First-principles data

When interstitial H in BiPS4 [Ibca] (in the growth that favours it most) is calculated with r²SCAN+rVV10 with HSE06 band edges, the formation energy (charge +1, Fermi level at VBM) is -0.65 eV and the formation energy (charge -1, Fermi level at VBM) is 3.46 eV.

We ran r²SCAN with HSE06 band edges on F_O in CsCa(N3)3·H2O [P-1] (in equilibrium with the phases into which the crystal would decompose) and found that its formation energy (charge +1, Fermi level at VBM) is -0.34 eV, its formation energy (charge 0, Fermi level at VBM) is 2.38 eV and its formation energy (charge -1, Fermi level at VBM) is 4.32 eV.

When Li_Zn in silver zinc aluminum selenide AgZn2AlSe4 [I-42m] (in the growth that favours it most) is calculated with r²SCAN with HSE06 band edges (remark: further charges may be stable), the formation energy (charge 0, Fermi level at VBM) is 0.64 eV and the formation energy (charge -1, Fermi level at VBM) is 1.13 eV.

When the vanadium self-interstitial in brannerite-type magnesium metavanadate (in the growth that favours it most) is calculated with r²SCAN with HSE06 band edges, the formation energy (charge +5, Fermi level at VBM) is -8.03 eV, the formation energy (charge +2, Fermi level at VBM) is -2.62 eV and the formation energy (charge 0, Fermi level at VBM) is 3.50 eV.